First-principles data

compound & space group & case & method & remark & result \\
\hline
(100)-oriented monoclinic Co$_2$Pt$_4$Ni$_3$ surface & C2/m & film thickness 12.2 Å & HISS & doubtful: it includes the strain energy of another functional's geometry & surface energy γ 1.7 J/m2 \\
(010)-oriented monoclinic YAu$_6$Al surface & C2/m & film thickness 8.6 Å & DFT-HSE06 & doubtful & D(E) averaged from about 0.2 eV below to about 0.2 eV above E$_F$ 0.293 states/eV per atom \\
monoclinic copper germanate & C2/m & freestanding sheet, 1 monolayer & HSE06+D3 & not the ground state & ionization potential (IP) 8.2 eV \\
CrCo5Al4 & P4/mmm & (110) surface, 8.0 Å film & DFT-r2SCAN & doubtful & WF 4.9 eV \\
triclinic TiNb$_4$WC$_4$ & P$\bar{1}$ & Mg atom occupying a Ti lattice site, 1 in every 4 substituted & DFT-r2SCAN & - & ΔE$_{sub}$ 2.8 eV \\
(100)-oriented tetragonal TiNi$_8$ surface & I4/mmm & film thickness 3.7 Å & CHGNet 0.3.0 (machine-learned potential) & - & surface energy γ 2.0 J/m2 \\
tetragonal NaGaGeO$_4$ & I$\bar{4}$ & neutral vacant Ge site, cell size N$_{atoms}$ = 35 & DFT-PBEsol & - & calculated gap between the highest occupied and lowest unoccupied levels 1.098 eV \\
tetragonal YZrGe & I4/mmm & - & MACE-MPA-0 (machine-learned potential) & - & formation energy per atom -0.7 eV per atom \\
rhombohedral Pt$_3$NiO$_8$ & R$\bar{3}$m & freestanding sheet, 1 monolayer & DFT (LDA) & - & ionization potential (IP) 7.5 eV \\
MgAl2GeO6 & C2/c & (010) surface, 10.2 Å film & HISS & - & calculated energy gap 4.7 eV \\
Ti4InAg5Al6 & Fmmm & - & MACE-MPA-0 (machine-learned potential) & - & bulk modulus K 103 GPa \\
(101)-oriented tetragonal HfTi$_2$Si$_2$ surface & P4/mbm & film thickness 9.0 Å & DFT-r2SCAN & - & ⟨d$_{NN}$⟩ 2.540 Å; distance between the top and bottom atomic planes of the slab 8.225 Å; minimum atomic pair distance r$_{min}$ 2.387 Å \\
(010)-oriented monoclinic Zn$_5$SSe$_2$Te$_2$ surface & Cm & film thickness 8.2 Å & DFT-HSE06 & - & ⟨d$_{NN}$⟩ 2.416 Å; distance between the top and bottom atomic planes of the slab 6.869 Å; minimum atomic pair distance r$_{min}$ 2.285 Å \\
YScTl2Te4 & P2/m & neutral Tl-on-Y antisite, 32-atom cell, from the pure elements & OFR2 & doubtful: it includes the strain energy of another functional's geometry & E$_{form}$ 4.2 eV \\
(100)-oriented tetragonal yttrium nickel borocarbide surface & I4/mmm & film thickness 5.3 Å & DFT-r2SCAN & - & D(E) averaged from about 0.2 eV below to about 0.2 eV above E$_F$ 0.494 states/eV per atom \\
monoclinic ordered Sn$_{0.25}$Ge$_{1.75}$Te & Cm & - & rVV10 & - & average distance between Sn and its 4 nearest neighbours 2.681 Å; average distance between Ge and its 4 nearest neighbours 2.611 Å \\